Relaxed structures from a DFT study of the etch step (*N)SiF3 + HF(g) → *NH + SiF4(g) (HF breaking the last Si-N back bond, with a neighbouring group of the surface as the proton's relay; once the site has reacted with 2 HF) on β-Si3N4(0001) with 6.0 NH2 and 6.0 NH per nm²

They can include metastable forms and reference structures, such as a clean host or a free molecule. Learned potentials proposed many of the starting structures, and made any amorphous part.

A slab (F4H46N68Si45), relaxed in r2SCAN+rVV10 with the first 60 atoms held:
163
Lattice="13.1581 0 0 -6.5791 11.3953 0 0 0 25" pbc="T T F"
H 10.91 0.98 6
H 6.86 1.36 6
H 1.97 1.46 6
H 4.33 4.77 6
H 0.28 5.16 6
H 8.55 5.26 6
H -2.25 8.57 6
H 6.86 8.96 6
H 1.97 9.06 6
H 4.55 1.87 6.36
H -0.66 2.73 6.36
H 9.27 3 6.36
H -2.03 5.66 6.36
H 5.92 6.52 6.36
H 2.69 6.8 6.36
H 4.55 9.46 6.36
H -0.66 10.32 6.36
H -3.89 10.6 6.36
N 8.77 0 7.2
Si 10.49 0.21 7.2
Si 7.73 1.38 7.2
Si 1.52 2.21 7.2
N -0.2 2.39 7.2
N 4.61 2.43 7.2
N 8.75 2.78 7.2
N 2.19 3.8 7.2
Si 3.91 4.01 7.2
Si 1.15 5.18 7.2
Si 8.1 6.01 7.2
N -1.97 6.22 7.2
N 6.38 6.19 7.2
N 2.17 6.58 7.2
N 8.768 7.6 7.2
Si -2.67 7.81 7.2
Si 7.73 8.98 7.2
Si 1.52 9.8 7.2
N -0.2 9.99 7.2
N 4.61 10.02 7.2
N -4.41 10.38 7.2
N 4.39 0 8.65
N 10.98 1.02 8.65
N 1.97 1.37 8.65
N 6.78 1.41 8.65
Si 5.06 1.59 8.65
Si -1.15 2.42 8.65
Si 9.25 3.59 8.65
N -2.19 3.8 8.65
N 4.41 4.82 8.65
N 0.2 5.2 8.65
N 8.55 5.17 8.65
Si -1.52 5.39 8.65
Si 5.43 6.22 8.65
Si 2.67 7.38 8.65
N 4.39 7.6 8.65
N -2.17 8.62 8.65
N 1.97 8.97 8.65
N 6.78 9 8.65
Si 5.06 9.19 8.65
Si -1.15 10.02 8.65
Si -3.91 11.18 8.65
N 8.769 0.005 10.126
Si 10.49 0.204 10.109
Si 7.737 1.395 10.104
Si 1.503 2.209 10.092
N -0.22 2.403 10.098
N 4.633 2.421 10.101
N 8.761 2.796 10.1
Si 3.919 3.998 10.114
Si 1.16 5.183 10.111
Si 8.089 6.003 10.107
N -1.934 6.221 10.098
N 6.361 6.178 10.091
N 2.172 6.59 10.097
N -4.379 7.589 10.122
Si -2.66 7.801 10.104
Si 7.743 8.976 10.099
Si 1.507 9.81 10.1
N -0.216 9.989 10.097
N 4.618 10.015 10.093
N -4.382 10.365 10.09
N 2.197 3.799 10.174
N 2.006 1.33 11.448
Si 5.416 6.222 11.544
Si 2.672 7.414 11.545
N 6.804 9.006 11.549
Si 5.09 9.189 11.549
N 10.984 1.001 11.567
N 6.799 1.43 11.566
Si 5.076 1.582 11.557
Si -1.17 2.41 11.553
Si 9.251 3.615 11.554
N -2.186 3.805 11.637
N 4.393 4.809 11.582
N 0.236 5.19 11.593
N 8.541 5.185 11.561
Si -1.499 5.383 11.553
N 4.386 7.605 11.631
N -2.162 8.602 11.557
N 1.954 8.978 11.554
Si -1.148 9.998 11.566
Si -3.894 11.168 11.551
N -2.173 11.385 11.673
H 2.202 1.943 12.227
N 4.527 2.462 12.93
N 8.766 2.732 12.937
N -2.03 6.259 12.918
N 6.435 6.254 12.896
N 2.202 6.519 12.927
N -0.141 9.992 12.95
N 4.593 10.05 12.933
N -4.442 10.344 12.94
Si 10.485 0.208 13.048
Si 7.738 1.369 13.023
N -0.192 2.43 12.975
Si 8.114 6.027 13.033
Si -2.686 7.841 13.024
Si 7.719 8.965 13.029
Si 1.556 9.809 13.024
H 0.262 1.529 13.096
Si 3.995 4.079 13.096
Si 1.159 5.18 13.053
N 8.773 0.007 13.153
N -4.376 7.609 13.166
N 2.268 3.924 13.561
H -2.324 5.61 13.643
H 2.96 6.508 13.607
H 6.084 6.904 13.598
H 4.237 9.415 13.644
H -0.504 10.639 13.647
H 4.392 1.832 13.712
H 9.394 2.913 13.712
H -3.807 10.446 13.724
H -0.807 2.595 13.766
H -0.403 6.29 14.339
N 6.753 1.325 14.446
N 4.581 4.961 14.446
N -2.221 8.688 14.447
N 6.732 8.847 14.436
N 2.141 9.003 14.429
F 2.004 1.294 14.454
H 5.563 5.191 14.49
N 8.39 5.234 14.529
N 0.088 5.405 14.457
N 11.002 0.815 14.571
H 8.074 4.275 14.581
H -1.254 8.913 14.615
H 6.211 2.144 14.682
H -1.008 4.549 14.741
H 1.839 8.069 14.651
H 6.104 9.596 14.679
H 11.983 0.729 14.794
Si 1.97 2.834 14.804
F -1.909 4.033 14.934
H 10.651 1.668 14.982
H 9.274 5.305 15.012
H 7.192 8.463 15.249
H 2.274 9.576 15.249
H 7.236 0.979 15.264
H 4.226 4.672 15.344
H 0.628 5.448 15.317
H -2.716 8.446 15.292
F 0.675 3.053 15.676
F 3.144 2.924 15.882

A slab (F4H46N68Si45), relaxed in r2SCAN+rVV10 with the first 60 atoms held:
163
Lattice="13.1581 0 0 -6.5791 11.3953 0 0 0 25" pbc="T T F"
H 10.91 0.98 6
H 6.86 1.36 6
H 1.97 1.46 6
H 4.33 4.77 6
H 0.28 5.16 6
H 8.55 5.26 6
H -2.25 8.57 6
H 6.86 8.96 6
H 1.97 9.06 6
H 4.55 1.87 6.36
H -0.66 2.73 6.36
H 9.27 3 6.36
H -2.03 5.66 6.36
H 5.92 6.52 6.36
H 2.69 6.8 6.36
H 4.55 9.46 6.36
H -0.66 10.32 6.36
H -3.89 10.6 6.36
N 8.77 0 7.2
Si 10.49 0.21 7.2
Si 7.73 1.38 7.2
Si 1.52 2.21 7.2
N -0.2 2.39 7.2
N 4.61 2.43 7.2
N 8.75 2.78 7.2
N 2.19 3.8 7.2
Si 3.91 4.01 7.2
Si 1.15 5.18 7.2
Si 8.1 6.01 7.2
N -1.97 6.22 7.2
N 6.38 6.19 7.2
N 2.17 6.58 7.2
N 8.768 7.6 7.2
Si -2.67 7.81 7.2
Si 7.73 8.98 7.2
Si 1.52 9.8 7.2
N -0.2 9.99 7.2
N 4.61 10.02 7.2
N -4.41 10.38 7.2
N 4.39 0 8.65
N 10.98 1.02 8.65
N 1.97 1.37 8.65
N 6.78 1.41 8.65
Si 5.06 1.59 8.65
Si -1.15 2.42 8.65
Si 9.25 3.59 8.65
N -2.19 3.8 8.65
N 4.41 4.82 8.65
N 0.2 5.2 8.65
N 8.55 5.17 8.65
Si -1.52 5.39 8.65
Si 5.43 6.22 8.65
Si 2.67 7.38 8.65
N 4.39 7.6 8.65
N -2.17 8.62 8.65
N 1.97 8.97 8.65
N 6.78 9 8.65
Si 5.06 9.19 8.65
Si -1.15 10.02 8.65
Si -3.91 11.18 8.65
N 8.771 0.005 10.121
Si 10.491 0.202 10.107
Si 7.74 1.395 10.101
Si 1.501 2.209 10.096
N -0.221 2.399 10.093
N 4.634 2.42 10.094
N 8.756 2.801 10.1
Si 3.919 3.997 10.115
Si 1.159 5.184 10.112
Si 8.086 6.005 10.107
N -1.937 6.22 10.099
N 6.357 6.18 10.096
N 2.175 6.589 10.096
N -4.381 7.591 10.123
Si -2.661 7.8 10.104
Si 7.742 8.98 10.103
Si 1.51 9.813 10.098
N -0.214 9.985 10.096
N 4.62 10.013 10.095
N -4.385 10.37 10.095
N 2.196 3.799 10.178
N 2.01 1.337 11.46
Si 5.083 1.571 11.542
Si -1.175 2.41 11.548
Si 2.669 7.418 11.541
N 10.982 1.001 11.562
N 6.804 1.422 11.56
Si 9.244 3.62 11.554
N -2.195 3.807 11.633
N 4.387 4.807 11.587
N 0.236 5.197 11.593
N 8.537 5.193 11.565
Si -1.499 5.381 11.554
Si 5.411 6.216 11.552
N 4.384 7.605 11.64
N -2.161 8.597 11.56
N 1.961 8.986 11.55
N 6.807 9.019 11.558
Si 5.089 9.191 11.554
Si -1.143 9.992 11.565
Si -3.891 11.173 11.557
N -2.17 11.377 11.665
H 2.234 1.959 12.229
N 4.528 2.442 12.899
N -0.184 2.502 12.931
N 8.754 2.739 12.938
N 6.426 6.243 12.909
N -2.032 6.252 12.927
N 2.171 6.53 12.917
N 4.591 10.054 12.934
Si 10.491 0.218 13.048
Si 7.733 1.37 13.025
Si 8.109 6.037 13.036
Si -2.686 7.837 13.025
Si 7.72 8.984 13.04
Si 1.561 9.816 13.02
N -0.138 9.991 12.95
N -4.437 10.375 12.971
H 0.401 1.693 13.094
Si 4.003 4.044 13.097
Si 1.156 5.164 13.059
N 8.779 0.013 13.157
N -4.379 7.621 13.169
N 2.292 3.942 13.608
H -2.361 5.597 13.632
H 6.07 6.867 13.631
H -0.489 10.661 13.633
H 4.334 1.827 13.678
H 9.401 2.897 13.702
H 2.859 6.64 13.653
H 4.257 9.424 13.658
H -3.736 10.391 13.708
H -0.733 2.696 13.758
H -0.471 6.213 14.3
N 6.744 1.311 14.439
N -2.226 8.698 14.441
N 6.728 8.864 14.445
N 2.133 8.996 14.433
N 4.686 4.664 14.542
H 5.669 4.898 14.547
N 8.413 5.248 14.528
N 0.101 5.384 14.475
N 11.012 0.841 14.56
H 8.153 4.275 14.595
H -1.261 8.94 14.604
H 12.004 0.839 14.746
H 6.147 2.092 14.671
H 1.688 8.133 14.701
H 6.122 9.634 14.684
H -1.007 4.497 14.815
H 10.62 1.675 14.975
F -1.893 4.002 15.014
Si 2.128 3.249 15.137
H 4.177 5.307 15.128
H 9.259 5.401 15.055
H 2.269 9.599 15.234
H 7.221 0.975 15.265
H 0.643 5.547 15.319
H -2.719 8.467 15.291
H 7.207 8.51 15.261
F 3.169 2.094 15.421
F 0.737 2.583 15.477
F 2.288 4.323 16.301

A slab (F4H46N68Si45), relaxed in r2SCAN+rVV10 with the first 60 atoms held:
163
Lattice="13.1581 0 0 -6.5791 11.3953 0 0 0 25" pbc="T T F"
H 10.91 0.98 6
H 6.86 1.36 6
H 1.97 1.46 6
H 4.33 4.77 6
H 0.28 5.16 6
H 8.55 5.26 6
H -2.25 8.57 6
H 6.86 8.96 6
H 1.97 9.06 6
H 4.55 1.87 6.36
H -0.66 2.73 6.36
H 9.27 3 6.36
H -2.03 5.66 6.36
H 5.92 6.52 6.36
H 2.69 6.8 6.36
H 4.55 9.46 6.36
H -0.66 10.32 6.36
H -3.89 10.6 6.36
N 8.77 0 7.2
Si 10.49 0.21 7.2
Si 7.73 1.38 7.2
Si 1.52 2.21 7.2
N -0.2 2.39 7.2
N 4.61 2.43 7.2
N 8.75 2.78 7.2
N 2.19 3.8 7.2
Si 3.91 4.01 7.2
Si 1.15 5.18 7.2
Si 8.1 6.01 7.2
N -1.97 6.22 7.2
N 6.38 6.19 7.2
N 2.17 6.58 7.2
N 8.768 7.6 7.2
Si -2.67 7.81 7.2
Si 7.73 8.98 7.2
Si 1.52 9.8 7.2
N -0.2 9.99 7.2
N 4.61 10.02 7.2
N -4.41 10.38 7.2
N 4.39 0 8.65
N 10.98 1.02 8.65
N 1.97 1.37 8.65
N 6.78 1.41 8.65
Si 5.06 1.59 8.65
Si -1.15 2.42 8.65
Si 9.25 3.59 8.65
N -2.19 3.8 8.65
N 4.41 4.82 8.65
N 0.2 5.2 8.65
N 8.55 5.17 8.65
Si -1.52 5.39 8.65
Si 5.43 6.22 8.65
Si 2.67 7.38 8.65
N 4.39 7.6 8.65
N -2.17 8.62 8.65
N 1.97 8.97 8.65
N 6.78 9 8.65
Si 5.06 9.19 8.65
Si -1.15 10.02 8.65
Si -3.91 11.18 8.65
N 8.769 0.004 10.125
Si 10.49 0.204 10.109
Si 7.737 1.394 10.104
Si 1.503 2.208 10.093
N -0.22 2.403 10.099
N 4.632 2.421 10.1
N 8.76 2.796 10.099
Si 3.919 3.998 10.114
Si 1.161 5.183 10.111
Si 8.089 6.003 10.107
N -1.937 6.22 10.097
N 6.36 6.179 10.092
N 2.175 6.589 10.097
N -4.379 7.589 10.122
Si -2.661 7.801 10.104
Si 7.743 8.976 10.1
Si 1.508 9.81 10.101
N -0.216 9.99 10.097
N 4.619 10.015 10.094
N -4.382 10.365 10.088
N 2.197 3.798 10.174
N 2.003 1.327 11.448
Si 5.416 6.222 11.546
Si 2.673 7.414 11.546
Si -3.892 11.167 11.55
N 10.982 1.002 11.567
N 6.798 1.429 11.564
Si 5.076 1.582 11.556
Si -1.172 2.409 11.554
Si 9.25 3.615 11.553
N -2.187 3.805 11.636
N 4.392 4.81 11.582
N 0.235 5.19 11.593
N 8.541 5.185 11.561
Si -1.5 5.382 11.552
N 4.387 7.607 11.635
N -2.161 8.601 11.556
N 1.953 8.977 11.554
N 6.805 9.008 11.551
Si 5.091 9.192 11.552
Si -1.147 9.997 11.566
N -2.172 11.386 11.671
H 2.197 1.94 12.228
N 4.526 2.461 12.93
N 8.763 2.732 12.934
N -2.031 6.257 12.916
N 6.434 6.254 12.9
N 2.201 6.519 12.928
N 4.595 10.055 12.937
N -4.427 10.335 12.936
Si 10.48 0.212 13.048
Si 7.736 1.37 13.022
N -0.196 2.427 12.978
Si 8.113 6.025 13.034
Si -2.685 7.839 13.022
Si 7.724 8.964 13.029
Si 1.554 9.808 13.024
N -0.143 9.989 12.951
N 8.769 0.006 13.148
H 0.251 1.523 13.101
Si 3.992 4.078 13.096
Si 1.158 5.18 13.052
N -4.375 7.605 13.166
N 2.265 3.921 13.558
H -2.318 5.61 13.644
H 2.96 6.506 13.608
H 6.087 6.911 13.597
H 4.237 9.42 13.647
H -0.504 10.64 13.645
H 4.391 1.831 13.711
H 9.373 2.931 13.719
H -3.787 10.432 13.717
H -0.816 2.594 13.766
H -0.403 6.293 14.337
F 1.988 1.289 14.449
N 6.754 1.328 14.446
N 4.576 4.959 14.446
N -2.221 8.684 14.447
N 6.737 8.854 14.436
N 2.141 9.005 14.429
H 5.554 5.199 14.488
N 8.384 5.229 14.53
N 0.086 5.407 14.457
N 10.974 0.83 14.575
H 8.023 4.287 14.587
H -1.254 8.912 14.617
H 6.207 2.144 14.681
H -1.008 4.557 14.74
H 1.842 8.071 14.655
H 6.112 9.606 14.675
H 11.949 0.758 14.826
Si 1.965 2.828 14.798
F -1.914 4.044 14.933
H 10.604 1.682 14.973
H 9.284 5.251 14.99
H 2.279 9.579 15.248
H 7.237 0.985 15.265
H 4.223 4.669 15.345
H 0.625 5.45 15.317
H -2.72 8.446 15.29
H 7.197 8.473 15.251
F 0.675 3.056 15.677
F 3.145 2.91 15.87

A slab (F4H46N68Si45), relaxed in r2SCAN+rVV10 with the first 60 atoms held:
163
Lattice="13.1581 0 0 -6.5791 11.3953 0 0 0 25" pbc="T T F"
H 10.91 0.98 6
H 6.86 1.36 6
H 1.97 1.46 6
H 4.33 4.77 6
H 0.28 5.16 6
H 8.55 5.26 6
H -2.25 8.57 6
H 6.86 8.96 6
H 1.97 9.06 6
H 4.55 1.87 6.36
H -0.66 2.73 6.36
H 9.27 3 6.36
H -2.03 5.66 6.36
H 5.92 6.52 6.36
H 2.69 6.8 6.36
H 4.55 9.46 6.36
H -0.66 10.32 6.36
H -3.89 10.6 6.36
N 8.77 0 7.2
Si 10.49 0.21 7.2
Si 7.73 1.38 7.2
Si 1.52 2.21 7.2
N -0.2 2.39 7.2
N 4.61 2.43 7.2
N 8.75 2.78 7.2
N 2.19 3.8 7.2
Si 3.91 4.01 7.2
Si 1.15 5.18 7.2
Si 8.1 6.01 7.2
N -1.97 6.22 7.2
N 6.38 6.19 7.2
N 2.17 6.58 7.2
N 8.768 7.6 7.2
Si -2.67 7.81 7.2
Si 7.73 8.98 7.2
Si 1.52 9.8 7.2
N -0.2 9.99 7.2
N 4.61 10.02 7.2
N -4.41 10.38 7.2
N 4.39 0 8.65
N 10.98 1.02 8.65
N 1.97 1.37 8.65
N 6.78 1.41 8.65
Si 5.06 1.59 8.65
Si -1.15 2.42 8.65
Si 9.25 3.59 8.65
N -2.19 3.8 8.65
N 4.41 4.82 8.65
N 0.2 5.2 8.65
N 8.55 5.17 8.65
Si -1.52 5.39 8.65
Si 5.43 6.22 8.65
Si 2.67 7.38 8.65
N 4.39 7.6 8.65
N -2.17 8.62 8.65
N 1.97 8.97 8.65
N 6.78 9 8.65
Si 5.06 9.19 8.65
Si -1.15 10.02 8.65
Si -3.91 11.18 8.65
N 8.771 0.007 10.128
Si 10.492 0.202 10.105
Si 7.74 1.398 10.102
Si 1.5 2.208 10.097
N -0.222 2.4 10.095
N 4.631 2.42 10.094
N 8.757 2.801 10.099
Si 3.918 3.997 10.115
Si 1.159 5.184 10.114
Si 8.087 6.002 10.108
N -1.936 6.218 10.101
N 6.358 6.179 10.094
N 2.175 6.59 10.094
N -4.381 7.589 10.125
Si -2.661 7.798 10.104
Si 7.743 8.978 10.102
Si 1.508 9.814 10.097
N -0.216 9.985 10.096
N 4.62 10.014 10.093
N -4.385 10.369 10.094
N 2.195 3.798 10.179
N 1.999 1.333 11.463
Si 5.077 1.568 11.54
Si 2.678 7.423 11.531
N 1.96 8.986 11.549
N 10.985 1 11.561
N 6.799 1.422 11.559
Si -1.175 2.411 11.551
Si 9.243 3.616 11.561
N -2.194 3.806 11.634
N 4.388 4.807 11.586
N 0.24 5.203 11.599
N 8.533 5.187 11.566
Si -1.498 5.381 11.558
Si 5.414 6.216 11.551
N 4.391 7.608 11.633
N -2.165 8.595 11.561
N 6.809 9.022 11.558
Si 5.093 9.193 11.552
Si -1.149 9.99 11.563
Si -3.896 11.171 11.558
N -2.175 11.375 11.661
H 2.206 1.951 12.239
N 4.517 2.438 12.895
N -0.206 2.497 12.949
N 8.762 2.728 12.942
N 6.428 6.247 12.907
N -2.03 6.25 12.93
N 2.196 6.539 12.91
N -0.144 9.991 12.947
N 4.583 10.059 12.928
Si 10.481 0.223 13.035
Si 7.728 1.369 13.023
Si 8.11 6.03 13.04
Si -2.687 7.832 13.027
Si 7.721 8.981 13.04
Si 1.553 9.808 13.019
N -4.434 10.37 12.972
Si 4.004 4.042 13.095
Si 1.166 5.189 13.062
N 8.772 0.003 13.179
H 0.364 1.693 13.168
N -4.381 7.617 13.177
H 9.506 2.725 13.639
N 2.294 3.958 13.61
H -2.344 5.599 13.645
H 2.899 6.631 13.633
H 6.064 6.855 13.637
H -0.494 10.664 13.628
H 4.32 1.822 13.674
H 4.258 9.427 13.655
H -3.728 10.38 13.705
H -0.747 2.789 13.754
H -0.437 6.27 14.305
N 6.721 1.308 14.427
N -2.223 8.694 14.443
N 6.718 8.871 14.441
N 2.115 8.976 14.432
N 10.887 1.04 14.485
H 8.296 4.217 14.503
N 4.699 4.645 14.542
N 8.425 5.22 14.516
N 0.138 5.445 14.484
H 6.132 2.1 14.645
H 5.694 4.826 14.559
H 1.698 8.083 14.647
H -1.257 8.935 14.596
H 6.137 9.663 14.672
H 11.817 1.239 14.811
H -1.003 4.583 14.884
Si 2.133 3.279 15.146
F -1.888 4.133 15.097
H 4.223 5.332 15.107
H 9.247 5.431 15.062
H 7.192 0.989 15.263
H 10.238 0.974 15.253
H 0.696 5.619 15.316
H -2.701 8.442 15.296
H 7.199 8.522 15.26
H 2.157 9.557 15.259
F 3.146 2.098 15.424
F 0.728 2.646 15.495
F 2.322 4.351 16.305

A slab (H46N68Si44), relaxed in r2SCAN+rVV10 with the first 60 atoms held:
158
Lattice="13.1581 0 0 -6.5791 11.3953 0 0 0 25" pbc="T T F"
H 10.91 0.98 6
H 6.86 1.36 6
H 1.97 1.46 6
H 4.33 4.77 6
H 0.28 5.16 6
H 8.55 5.26 6
H -2.25 8.57 6
H 6.86 8.96 6
H 1.97 9.06 6
H 4.55 1.87 6.36
H -0.66 2.73 6.36
H 9.27 3 6.36
H -2.03 5.66 6.36
H 5.92 6.52 6.36
H 2.69 6.8 6.36
H 4.55 9.46 6.36
H -0.66 10.32 6.36
H -3.89 10.6 6.36
N 8.77 0 7.2
Si 10.49 0.21 7.2
Si 7.73 1.38 7.2
Si 1.52 2.21 7.2
N -0.2 2.39 7.2
N 4.61 2.43 7.2
N 8.75 2.78 7.2
N 2.19 3.8 7.2
Si 3.91 4.01 7.2
Si 1.15 5.18 7.2
Si 8.1 6.01 7.2
N -1.97 6.22 7.2
N 6.38 6.19 7.2
N 2.17 6.58 7.2
N 8.768 7.6 7.2
Si -2.67 7.81 7.2
Si 7.73 8.98 7.2
Si 1.52 9.8 7.2
N -0.2 9.99 7.2
N 4.61 10.02 7.2
N -4.41 10.38 7.2
N 4.39 0 8.65
N 10.98 1.02 8.65
N 1.97 1.37 8.65
N 6.78 1.41 8.65
Si 5.06 1.59 8.65
Si -1.15 2.42 8.65
Si 9.25 3.59 8.65
N -2.19 3.8 8.65
N 4.41 4.82 8.65
N 0.2 5.2 8.65
N 8.55 5.17 8.65
Si -1.52 5.39 8.65
Si 5.43 6.22 8.65
Si 2.67 7.38 8.65
N 4.39 7.6 8.65
N -2.17 8.62 8.65
N 1.97 8.97 8.65
N 6.78 9 8.65
Si 5.06 9.19 8.65
Si -1.15 10.02 8.65
Si -3.91 11.18 8.65
N 8.769 0.005 10.126
Si 10.489 0.203 10.103
Si 7.739 1.397 10.101
Si 1.501 2.215 10.09
N -0.223 2.39 10.104
N 4.63 2.419 10.097
N 8.761 2.799 10.1
Si 3.92 4.002 10.112
Si 1.158 5.187 10.113
Si 8.088 6.003 10.103
N -1.953 6.212 10.099
N 6.364 6.191 10.094
N 2.181 6.59 10.099
N -4.384 7.591 10.132
Si -2.663 7.796 10.103
Si 7.737 8.977 10.103
Si 1.51 9.81 10.099
N -0.214 9.985 10.095
N 4.618 10.014 10.096
N -4.39 10.367 10.091
N 2.198 3.801 10.154
N 2.032 1.34 11.45
Si 5.078 1.573 11.546
Si -3.886 11.167 11.545
N 10.975 1.004 11.557
N 6.795 1.423 11.557
Si -1.167 2.403 11.575
Si 9.253 3.605 11.563
N 4.423 4.803 11.573
N 0.225 5.217 11.579
N 8.541 5.18 11.56
Si -1.498 5.387 11.565
Si 5.424 6.218 11.556
Si 2.675 7.412 11.551
N 4.393 7.606 11.645
N -2.168 8.6 11.556
N 1.96 8.98 11.551
N 6.802 9.03 11.562
Si 5.081 9.196 11.56
Si -1.147 9.991 11.559
N -2.184 3.801 11.665
N -2.17 11.377 11.662
H 2.444 1.978 12.12
N 4.506 2.436 12.915
N 8.75 2.73 12.944
N 6.439 6.248 12.924
N -2.029 6.256 12.939
N 2.181 6.555 12.943
N -0.15 9.989 12.945
N 4.566 10.062 12.941
Si 10.466 0.235 13.028
Si 7.724 1.365 13.016
H 0.553 1.698 13.006
N -0.249 2.31 13.002
Si 8.128 6.032 13.013
Si -2.679 7.836 13.024
Si 7.726 8.991 13.033
Si 1.545 9.8 13.02
N -4.418 10.371 12.965
Si 3.96 4.054 13.065
Si 1.142 5.204 13.056
N -4.382 7.624 13.185
N 2.18 11.392 13.173
N 2.269 3.947 13.358
H 9.508 2.662 13.624
H 1.906 3.044 13.616
H -0.227 3.088 13.648
H -2.474 5.623 13.605
H 2.933 6.533 13.628
H 6.091 6.913 13.613
H 4.178 9.426 13.636
H -0.508 10.647 13.634
H 4.324 1.814 13.693
H -3.685 10.343 13.672
N 6.717 1.322 14.43
N 0.107 5.103 14.43
N 8.683 5.197 14.422
N -2.231 8.727 14.438
N 6.721 8.899 14.438
N 2.111 8.985 14.438
N 10.824 1.118 14.467
H 8.403 4.234 14.54
N 4.528 4.889 14.457
H -0.645 5.77 14.517
H 11.768 1.441 14.61
H 6.176 2.155 14.619
H 5.505 5.102 14.58
H 1.776 8.047 14.602
H -1.245 8.887 14.59
H 6.085 9.669 14.587
H 10.398 0.753 15.307
H 7.226 1.049 15.26
H 4.046 4.691 15.32
H 0.583 4.947 15.307
H 8.615 5.718 15.284
H -2.683 8.403 15.281
H 7.235 8.69 15.283
H 2.064 9.544 15.278

A slab (H46N68Si44), relaxed in r2SCAN+rVV10 with the first 60 atoms held:
158
Lattice="13.1581 0 0 -6.5791 11.3953 0 0 0 25" pbc="T T F"
H 10.91 0.98 6
H 6.86 1.36 6
H 1.97 1.46 6
H 4.33 4.77 6
H 0.28 5.16 6
H 8.55 5.26 6
H -2.25 8.57 6
H 6.86 8.96 6
H 1.97 9.06 6
H 4.55 1.87 6.36
H -0.66 2.73 6.36
H 9.27 3 6.36
H -2.03 5.66 6.36
H 5.92 6.52 6.36
H 2.69 6.8 6.36
H 4.55 9.46 6.36
H -0.66 10.32 6.36
H -3.89 10.6 6.36
N 8.77 0 7.2
Si 10.49 0.21 7.2
Si 7.73 1.38 7.2
Si 1.52 2.21 7.2
N -0.2 2.39 7.2
N 4.61 2.43 7.2
N 8.75 2.78 7.2
N 2.19 3.8 7.2
Si 3.91 4.01 7.2
Si 1.15 5.18 7.2
Si 8.1 6.01 7.2
N -1.97 6.22 7.2
N 6.38 6.19 7.2
N 2.17 6.58 7.2
N 8.768 7.6 7.2
Si -2.67 7.81 7.2
Si 7.73 8.98 7.2
Si 1.52 9.8 7.2
N -0.2 9.99 7.2
N 4.61 10.02 7.2
N -4.41 10.38 7.2
N 4.39 0 8.65
N 10.98 1.02 8.65
N 1.97 1.37 8.65
N 6.78 1.41 8.65
Si 5.06 1.59 8.65
Si -1.15 2.42 8.65
Si 9.25 3.59 8.65
N -2.19 3.8 8.65
N 4.41 4.82 8.65
N 0.2 5.2 8.65
N 8.55 5.17 8.65
Si -1.52 5.39 8.65
Si 5.43 6.22 8.65
Si 2.67 7.38 8.65
N 4.39 7.6 8.65
N -2.17 8.62 8.65
N 1.97 8.97 8.65
N 6.78 9 8.65
Si 5.06 9.19 8.65
Si -1.15 10.02 8.65
Si -3.91 11.18 8.65
N 8.769 0.005 10.127
Si 10.489 0.203 10.103
Si 7.739 1.397 10.101
Si 1.501 2.215 10.09
N -0.224 2.39 10.103
N 4.63 2.419 10.097
N 8.761 2.799 10.1
Si 3.92 4.002 10.112
Si 1.159 5.187 10.114
Si 8.088 6.002 10.103
N -1.952 6.213 10.099
N 6.364 6.191 10.094
N 2.181 6.59 10.099
N -4.384 7.59 10.132
Si -2.663 7.796 10.103
Si 7.737 8.977 10.103
Si 1.51 9.81 10.099
N -0.214 9.985 10.095
N 4.618 10.014 10.095
N -4.389 10.366 10.091
N 2.198 3.801 10.155
N 2.031 1.339 11.449
Si 5.077 1.573 11.546
Si -3.886 11.167 11.545
N 10.975 1.004 11.557
N 6.795 1.424 11.558
Si -1.167 2.403 11.575
Si 9.253 3.605 11.564
N 4.424 4.803 11.573
N 0.225 5.217 11.58
N 8.541 5.18 11.56
Si -1.498 5.387 11.565
Si 5.424 6.218 11.556
Si 2.675 7.412 11.551
N 4.393 7.606 11.645
N -2.168 8.6 11.556
N 1.96 8.981 11.551
N 6.802 9.03 11.562
Si 5.081 9.196 11.559
Si -1.147 9.991 11.559
N -2.184 3.801 11.665
N -2.17 11.377 11.661
H 2.439 1.977 12.122
N 4.504 2.435 12.914
N 8.75 2.73 12.944
N 6.44 6.249 12.924
N -2.029 6.256 12.939
N 2.18 6.556 12.944
N -0.15 9.989 12.945
N 4.566 10.062 12.941
Si 10.466 0.235 13.028
Si 7.724 1.365 13.016
H 0.55 1.695 13.012
N -0.249 2.311 13.002
Si 8.128 6.032 13.013
Si -2.678 7.836 13.024
Si 7.726 8.991 13.032
Si 1.545 9.8 13.02
N -4.418 10.371 12.965
Si 3.96 4.053 13.066
Si 1.142 5.205 13.057
N -4.381 7.624 13.185
N 2.179 11.392 13.174
N 2.268 3.948 13.36
H 9.508 2.663 13.624
H 1.905 3.046 13.619
H -2.473 5.623 13.606
H 2.932 6.535 13.629
H 6.093 6.917 13.612
H 4.176 9.426 13.635
H -0.509 10.645 13.635
H 4.323 1.813 13.692
H -0.23 3.087 13.651
H -3.686 10.345 13.673
N 6.715 1.323 14.429
N 0.107 5.104 14.432
N 8.683 5.197 14.422
N -2.229 8.727 14.438
N 6.72 8.9 14.437
N 2.111 8.986 14.438
N 10.825 1.117 14.468
H 8.401 4.235 14.541
N 4.53 4.889 14.455
H -0.644 5.772 14.52
H 11.769 1.439 14.612
H 6.172 2.156 14.616
H 5.507 5.106 14.574
H 1.775 8.048 14.604
H -1.244 8.885 14.591
H 6.082 9.669 14.582
H 10.397 0.753 15.307
H 7.223 1.053 15.261
H 4.052 4.695 15.321
H 0.584 4.946 15.307
H 8.617 5.719 15.284
H -2.684 8.406 15.282
H 7.233 8.695 15.284
H 2.069 9.546 15.278
